Computed values

Compound & Symmetry & Theory & Result \\
\hline
TaVFe$_2$ & P4/mmm & DFT (r2SCAN) & Ta atomic magnetic moment μ(Ta) -0.26 Bohr magnetons; V atomic magnetic moment μ(V) -1.23 Bohr magnetons; Fe atomic magnetic moment μ(Fe) 2.12 Bohr magnetons \\
lithium lanthanum orthosilicate (LiLaSiO$_4$) & P2$_1$/c & DFT (r2SCAN) & enthalpy of formation -3.2 eV/atom \\
SrPd$_2$InGe & P4/nmm & DFT (r2SCAN) & enthalpy of formation -0.7 eV/atom \\
Zr$_4$CNS$_2$ & P$\bar{3}$m1 & DFT (r2SCAN) & Re ε$_r$ at 633 nm wavelength -3.1; ε$_2$ at 633 nm 14 \\
Ca$_3$V$_2$Cu$_2$P$_4$ & P$\bar{3}$m1 & DFT (r2SCAN) & Cu quadrupolar coupling magnitude 60.9 MHz; highest-frequency Cu NQR line 30.4 MHz \\
Hf3RhPd2Ga3 & P-6 & DFT (r2SCAN) & L* 78; a* value 2; b* 1; CIELAB chroma C* 2 \\
CrSe2 & P-3m1 & r2SCAN+rVV10 & distance between the nearest chromium and selenium atoms 2.49 Å \\
copper indium selenide (CuInSe$_2$) & P3m1 & r2SCAN+rVV10 & L* 64; a* value -3; b* 3; CIELAB chroma C* 4 \\
Ba(AsF3)(AsF6)2 & P212121 & r2SCAN shifted to the HSE06 gap & energy at which direct absorption first reaches 1 per micrometre 7.22 eV; theoretical energy difference ΔE (absorption onset minus band gap) 0.13 eV; energy at which direct absorption first reaches 10 per micrometre 7.32 eV; direct absorption coefficient at 589 nm 0.00 per μm; ideal solar cell efficiency η (thickness L = 0.5 μm, direct absorption) 0.0 % \\
C$_8$H$_{18}$Cl$_2$N$_2$PtS$_2$ & P$\bar{1}$ & r2SCAN+rVV10 & N 2p electron count per atom (filled states) 3.9; centroid of the occupied N 2p PDOS (E$_{VBM}$ = 0) -5.98 eV; H 1s electron count per atom (filled states) 0.6; centroid of the occupied H 1s PDOS (E$_{VBM}$ = 0) -5.84 eV; Pt 5d electron count per atom (filled states) 8.5; centroid of the occupied Pt 5d PDOS (E$_{VBM}$ = 0) -1.74 eV \\
CsCoOsP$_2$ & I$\bar{4}$m2 & DFT (r2SCAN) & distance between the nearest cobalt and phosphorus atoms 2.27 Å; distance between the nearest osmium and phosphorus atoms 2.27 Å; distance between the nearest cesium and phosphorus atoms 3.64 Å \\
Ca$_3$Cu$_2$Au$_9$ & Immm & DFT (r2SCAN) & mean imaginary dielectric constant ε₂ due to interband transitions at wavelengths of 800 to 2500 nm 46 \\
Mg$_2$ZnMoO$_6$ & R3 & r2SCAN shifted to the HSE06 gap & energy at which direct absorption first reaches 1 per micrometre 3.78 eV; theoretical energy difference ΔE (absorption onset minus band gap) 0.03 eV; energy at which direct absorption first reaches 10 per micrometre 4.18 eV; direct absorption coefficient at 589 nm 0.00 per μm; ideal solar cell efficiency η (thickness L = 0.5 μm, direct absorption) 0.3 % \\
hexagonal europium trihydroxide & - & DFT (r2SCAN) & first-order pressure coefficient of the electronic gap 10.3 meV/GPa; theoretical V(dE_g/dV) -0.74 eV; theoretical V(∂E$_g$^dir/∂V) -0.90 eV; logarithmic volume derivative of the magnetic moment 0.07; inverse volume compressibility 72.0 GPa \\
Zr3ZnS & Cmcm & DFT (r2SCAN) & ε$_2$^inter(3 eV) 13; ε$_2$^inter(5 eV) 7.6 \\
Ti$_3$Co$_2$Au & P4/mmm & DFT (r2SCAN) & average Bader volume per Ti atom 10.4 Å³; average Bader volume per Co atom 16.8 Å³; average Bader volume per Au atom 22.5 Å³ \\
Ag$_2$NiFeF$_7$ & Imma & r2SCAN+U & elastic stiffness constant C$_{44}$ 31.0 GPa; elastic stiffness constant C$_{55}$ 26.4 GPa; elastic stiffness constant C$_{66}$ 35.7 GPa \\
ordered SrMg$_{0.8}$Zn$_{0.2}$ & P4/mmm & DFT (r2SCAN) & shear modulus 13.6 GPa; Young's modulus (Y) 33.7 GPa; transverse contraction ratio 0.24; ρ$_{calc}$ 2.83 g cm⁻³; inverse volume compressibility 21.7 GPa; universal elastic anisotropy (A$_U$) 1.5 \\
CsCl-type lead monosulfide & - & DFT (r2SCAN) & Re ε$_r$ at 633 nm wavelength 19; ε$_2$ at 633 nm 6.1 \\
LiCuSnO$_4$ & C2/m & DFT (r2SCAN) & hull distance 61 meV per atom; cohesive energy 4.34 eV/atom; ρ$_{calc}$ 5.32 g cm⁻³; spin-orbit-corrected formation energy per atom -1.469 eV/atom \\
CsLiTl$_2$Se$_2$ & Pmc2$_1$ & r2SCAN+rVV10 & theoretical smallest valence-to-conduction band separation at the same k-point 1.70 eV; theoretical fundamental gap including spin–orbit effects 1.58 eV \\
Ba4SiBr4 & C2/m & r2SCAN+rVV10 & V$_{zz}$ at the Si nucleus -1.00 ×10²¹ V/m²; EFG asymmetry parameter η at the Si site 0.70 \\
KPbCuCl$_4$ & P2$_1$/m & r2SCAN+rVV10 & mean atomic volume 25 A^3/atom \\
Sr3Sn2S7 & Pbam & DFT (r2SCAN) & elastic stiffness constant C$_{44}$ 28.3 GPa; elastic stiffness constant C$_{55}$ 27.2 GPa; elastic stiffness constant C$_{66}$ 22.4 GPa \\